BaAu2Bi2 (P21/m), (100) surface by r2SCAN → γ<sub>surf</sub> 0.45 J m⁻²
Rb<sub>2</sub>CrF<sub>8</sub> (Pnma, No. 62) by r²SCAN+rVV10 → shear modulus 11 GPa, Young's modulus of elasticity 29 GPa
Zr<sub>3</sub>InC(011) slab (Cmcm, No. 63) by r2SCAN → work function φ 3.60 eV
Tl2CdBr2Cl2 (I4/mmm), (211) surface by r²SCAN+rVV10 → γ<sub>surf</sub> 0.27 J m⁻²
Ca<sub>2</sub>(O<sub>2</sub>)F<sub>2</sub> (Cmce, No. 64) by r2SCAN → K<sub>0</sub> 99 GPa
ZrTa<sub>11</sub>Si<sub>24</sub>(110) slab (C2, No. 5) by r2SCAN → γ<sub>surf</sub> 2.08 J m⁻²
PrMg<sub>3</sub>Ni(010) slab (Cmmm, No. 65) by r2SCAN (remark: on (010), next to Mg and Pr) → E<sub>FS</sub>(H<sub>2</sub> dissociation, adjacent fragments, r²SCAN) -1.66 eV
CrTi<sub>15</sub>N<sub>16</sub> (Im-3m, No. 229) by PBEsol → largest atom-resolved magnetic moment 1.70 μB, magnetisation μ<sub>0M</sub> 0.00 T, abs((N_↑ − N_↓)/(N_↑ + N_↓)) at E<sub>F</sub> 0.00 %, lowest energy among non-FM spin configurations, referenced to FM -14 meV per magnetic atom
Ge<sub>2</sub>SeS(110) slab (Pmc2<sub>1</sub>, No. 26) by r²SCAN+D4 → γ<sub>surf</sub> 0.39 J m⁻²
chalcopyrite CuBSe<sub>2</sub>, Si on the Se site (Si<sub>Se</sub>) by the study of a defect (r²SCAN, against HSE06's band edges) → defect formation energy at mid-gap under the most favorable growth conditions 2.70 eV
AgInW<sub>2</sub>O<sub>8</sub> (P2/c, No. 13) by r2SCAN → ion-clamped dielectric constant (r²SCAN) 5.00
Sr2SeS (R-3m) by r2SCAN → crystallographic density D<sub>x</sub> 4.07 g/cm3, formation energy ΔE<sub>cp</sub> relative to the most competing phases 6 meV/atom, E<sub>coh</sub> 4.68 eV atom⁻¹
BaAg2In2 (Pnma), (101) surface by r2SCAN → γ<sub>surf</sub> 0.70 J m⁻²
chalcopyrite LiGaTe<sub>2</sub> by HSE06 → average volume per atom 30.0 A^3/atom
Cu<sub>2</sub>MgSnTe<sub>4</sub> (I-42m, No. 121) by a fit to the RPA's screening (on r²SCAN's bands) → inverse screening radius 1.14 Å⁻¹
beta-FeP<sub>4</sub>, interstitial Co atom (Co<sub>i</sub>) by r²SCAN, against HSE06's band edges → donor ionisation energy (E<sub>C</sub> − E<sub>D</sub>) 0.84 eV, acceptor ionization energy 1.24 eV, deepest defect level measured from the nearest band edge 0.84 eV
α-quartz SiO2 (P3221), interstitial Cu by the study of a defect (r²SCAN, against HSE06's band edges) → defect formation energy at mid-gap under the most favorable growth conditions 2.29 eV, ΔE<sub>f</sub> of the interstitial (E<sub>F</sub> at mid-gap, μ of the pure element) 2.29 eV
Sc<sub>5</sub>NbN<sub>6</sub> (C2/m, No. 12), neutral N monovacancy (V<sub>N</sub>) by r2SCAN → M<sub>tot</sub>(with vacancy) − M<sub>tot</sub>(pristine) 0.00 μB
Ba<sub>2</sub>SrUO<sub>6</sub> (Fm-3m, No. 225) by HSE06 → electron complexity factor (HSE06) 0.1, HSE06 minimum direct CB1–CB2 splitting near the CBM 0.67 eV, assured electron complexity factor (HSE06) 0.1, assured electron density-of-states effective mass (HSE06) 24.83 m₀, minimum vertical separation between the two lowest conduction bands near the CBM (HSE06, up to 5 eV) 0.67 eV
Ca<sub>6</sub>RuO<sub>7</sub>(OH) (I4mm, No. 107) by r2SCAN → heat of formation -2.63 eV atom⁻¹
CaLaNi (Cmcm, No. 63) by r2SCAN → average volume per atom 29.5 A^3/atom
InGa<sub>15</sub>Te<sub>8</sub>Se<sub>32</sub> (I-4, No. 82) by HSEsol → average volume per atom 25.9 A^3/atom
Nb2PdTe6 (C2/m) by r²SCAN+rVV10 → average volume per atom 27.3 A^3/atom
Bi3(Se2O5)(SeO3)3F (P21) by HSE06 → calculated direct band gap 4.88 eV, calculated E<sub>g</sub> (with SOC) 4.23 eV
Ba<sub>24</sub>Zr<sub>5</sub>ReO<sub>36</sub> (P-3, No. 147) by r2SCAN → average volume per atom 18.3 A^3/atom
Mg<sub>8</sub>Cd<sub>8</sub>O<sub>15</sub>Se (P1, No. 1) by r²SCANh → calculated E<sub>g</sub> (with SOC) 2.36 eV, crystallographic density D<sub>x</sub> 6.25 g/cm3, formation energy ΔE<sub>cp</sub> relative to the most competing phases 167 meV/atom
Tm<sub>5</sub>In<sub>3</sub>(10-11) slab (P6<sub>3</sub>/mcm, No. 193) by r2SCAN → γ<sub>surf</sub> 1.20 J m⁻²
Na<sub>2</sub>SrMnV<sub>2</sub>O<sub>8</sub> (P2<sub>1</sub>/c, No. 14), interstitial Al atom (Al<sub>i</sub>) by r²SCAN+U (remark: with the framework broken) → binding energy for single-Al insertion 0.33 eV
Y<sub>3</sub>CoAl<sub>3</sub> (C2/m, No. 12) by r2SCAN → average volume per atom 22.2 A^3/atom
tetragonal BaWO<sub>4</sub> by G₀W₀@r²SCAN (with r²SCAN's spin-orbit coupling added) → calculated E<sub>g</sub>^dir (G0W0+SOC) 7.36 eV, calculated direct QP gap minus fundamental QP gap (G_0W_0, SOC included) 0.08 eV
Ga<sub>5</sub>As<sub>3</sub>Te<sub>3</sub>(010) slab (Cm, No. 8) by r²SCAN+rVV10 → ionization potential 5.29 eV
BeZnGe<sub>2</sub>As<sub>4</sub> (I-42m, No. 121) by r2SCAN → heat of formation -0.22 eV atom⁻¹